Computed values

r2SCAN on HSE06 geometries run on monoclinic ZrO2 (space group P21/c), Cl on O's site, charge +2, spin 1/2, on the O site with 3 Zr at a mean 2.09 Å, about C1 symmetry, nucleus: Zr with 7 O at 2.06 to 2.30 Å and 1 Cl at 2.95 Å, 2.19 Å from the atom with the most spin (remark: this charge is never the stable one; the isotropic part is numerically unsure by about 3 MHz; the isotropic part lacks core polarization; in a test radical the isotropic part was over 25% off the all-electron value) finished: isotropic ⁹¹Zr HFCC = 5.85 MHz